At the r2SCAN level, SrIrAgGe (space group P4/nmm) shows a mean Bader charge (Sr) of 1.40 e, a mean Bader charge (Ir) of -0.82 e, a mean Bader charge (Ag) of -0.46 e and a mean Bader charge (Ge) of -0.12 e.
At the r2SCAN level, YMn2PN (space group Cmcm) shows a mean Bader charge (Y) of 1.88 e, a mean Bader charge (Mn) of 0.70 e, a mean Bader charge (P) of -1.51 e and a mean Bader charge (N) of -1.77 e.
According to r2SCAN, Y3As2Se (space group P-3m1) has a mean Bader charge (Y) of 1.79 e, a mean Bader charge (As) of -1.93 e and a mean Bader charge (Se) of -1.52 e.
According to r2SCAN, RhPt9Zn2 (space group P4/mmm) has a mean Bader charge (Rh) of 0.33 e, a mean Bader charge (Pt) of -0.22 e and a mean Bader charge (Zn) of 0.81 e.
At the r2SCAN level, Zr3VCo8 (space group R3m) shows a mean Bader charge (Zr) of 1.44 e, a mean Bader charge (V) of 0.78 e and a mean Bader charge (Co) of -0.64 e.
At the r2SCAN+rVV10 level, BaSi2S5 (space group Fd-3m) shows a mean Bader charge (Ba) of 1.59 e, a mean Bader charge (Si) of 2.71 e and a mean Bader charge (S) of -1.40 e.
At the r2SCAN level, Ba3WO5Br2 (space group Cmcm) shows a mean Bader charge (Ba) of 1.60 e, a mean Bader charge (W) of 2.98 e, a mean Bader charge (O) of -1.24 e and a mean Bader charge (Br) of -0.79 e.
According to r2SCAN, Dy2Pt7In16 (space group Cmmm) has a mean Bader charge (Dy) of 1.59 e, a mean Bader charge (Pt) of -1.43 e and a mean Bader charge (In) of 0.43 e.